Simulation summary

| formula | symmetry | case | measured | method | remark | result |
|---|---|---|---|---|---|---|
| Ga$_3$Cu$_2$Sc | No. 191 | - | - | PET-OMat-S (machine-learned potential) | - | arithmetic mean of the Voigt and Reuss shear moduli 50.26 GPa; E$_{VRH}$ 127.7 GPa; elastic stiffness c11 145.0 GPa; elastic stiffness c12 53.82 GPa; elastic stiffness c13 59.21 GPa; elastic stiffness c33 212.2 GPa |
| Al$_3$PAs$_2$ | No. 156 | - | - | PET-OMAD-S (machine-learned potential) | - | arithmetic mean of the Voigt and Reuss shear moduli 37.35 GPa; E$_{VRH}$ 95.55 GPa; elastic stiffness c11 130.0 GPa; elastic stiffness c12 47.33 GPa; elastic stiffness c13 38.82 GPa; elastic stiffness c33 138.8 GPa |
| AuCuLaGe$_2$ | No. 22 | - | - | r2SCAN | - | average DOS within approximately ±0.4 eV of the Fermi level 0.261 states/eV per atom |
| CaAg2GeSi | I4mm | - | - | PBEsol | - | lowest optical phonon frequency at Γ (imaginary shown as negative) 85.61 cm⁻¹; e-ph resistivity at 300 K (I ∥ ab) 11.48 micro-ohm cm; ρ$_{ph}$(300 K) along c 7.030 micro-ohm cm; λ$_{ep}$ 0.251; mean free path l$_e$ of conduction electrons at 300 K 16.14 nm |
| RhNa$_2$ | No. 225 | - | - | HSE06 | doubtful: the run may have ended in a false, metastable or unconverged electronic or spin state; without LO-TO splitting | top zone-centre optical mode 120 cm⁻¹ |
| In$_2$Zn$_2$MgSe$_6$ | No. 1 | +2% (100) biaxial strain | - | MACE-MPA-0 (machine-learned potential) | - | total energy per atom referenced to zero strain 4.046 meV atom⁻¹; ⟨σ$_∥$⟩ (tension positive) 1.147 GPa |
| Ra$_2$NaO$_6$Br | No. 225 | -0.5% (001) biaxial strain | - | LAK | - | total energy per atom referenced to zero strain 0.452 meV atom⁻¹; ⟨σ$_∥$⟩ (tension positive) -0.719 GPa |
| metacinnabar (mercury sulfide) | - | - | a = 5.852 Å (sphalerite, 298 K), density 7.7 g/cm³ (metacinnabar (α', cubic)) | r2SCAN | - | unit-cell edge length a 5.939 angstrom; ρ 7.378 g/cm3; mean distance to the closest neighbouring atom 2.571 angstrom; mean nearest-neighbour (NN) distance of mercury for a coordination number of 4 2.571 angstrom |